First-principles data

[r2SCAN+rVV10] tetragonal (P42/nmc) phase of HfO2 doped with Gd on 6.25% of cation sites, with 1.56% of the O sites vacant for charge compensation, εxx = εyy = -2% referred to the polar phase's (111) plane, this phase's own lowest-energy orientation, one SQS realization, Hf30Gd2O63 (remark: the tetragonal cell is distorted, and is tetragonal only on average): calculated density = 10.318 g/cc, effective polar phonon frequency = 252 cm-1
[PBEsol] cubic NiSi2 (Fm-3m), randomly distributed substitutional Ni on Si sites, 4% of Si sites, equivalent to 2.9 per 100 total lattice sites: theoretical density = 5.05 g/cc, volumetric strain with respect to the ideal crystal with an equal number of sites (error bar of at least 0.5 percentage points) = -1.4 %
[r2SCAN+rVV10] tetragonal (P42/nmc) phase of ZrO2 doped with Ba on 3.12% of cation sites, with 1.56% of the O sites vacant for charge compensation, εxx = εyy = 0% referred to the polar phase's (111) plane, this phase's own lowest-energy orientation, one SQS realization, Zr31BaO63: calculated density = 6.046 g/cc, effective polar phonon frequency = 194 cm-1
[r2SCAN+rVV10] wurtzite GaN with Gd on 16.7% of the cation sites, (0001) film at +3% biaxial strain, one quasi-random Ga40Gd8N48 cell: calculated density = 6.379 g/cc, effective polar phonon frequency perpendicular to c = 472 cm-1, effective polar optical phonon frequency parallel to the c axis = 428 cm-1
[r2SCAN+rVV10] Hf0.5Zr0.5O2 in the monoclinic P21/c phase, εxx = εyy = -1% referred to the polar phase's (111) plane, this phase's own lowest-energy orientation, one SQS realization, Hf16Zr16O64 (remark: the monoclinic phase is strongly distorted): calculated density = 7.939 g/cc, effective polar phonon frequency = 307 cm-1
[r2SCAN+rVV10] Si-substituted ZrO2 (monoclinic, P21/c) with a Si cation fraction of 6.25%, εxx = εyy = -1% referred to the polar phase's (111) plane, this phase's own lowest-energy orientation, one SQS realization, Zr30Si2O64 (remark: the monoclinic phase is strongly distorted): calculated density = 5.630 g/cc, effective polar phonon frequency = 301 cm-1
[rev-vdW-DF2] WOCl4 in the solid state, chain structure, space group I4, 1 formula unit per primitive cell: calculated density = 4.046 g/cc, lattice constant a = 8.489 Å, lattice constant c = 3.891 Å, lowest non-acoustic phonon frequency at the Gamma point = 81 cm-1
[r2SCAN+rVV10] wurtzite GaN with P on 4.17% of the anion sites, stress-free, Ga48P2N46 cell: calculated density = 6.042 g/cc, effective polar phonon frequency perpendicular to c = 546 cm-1, effective polar optical phonon frequency parallel to the c axis = 521 cm-1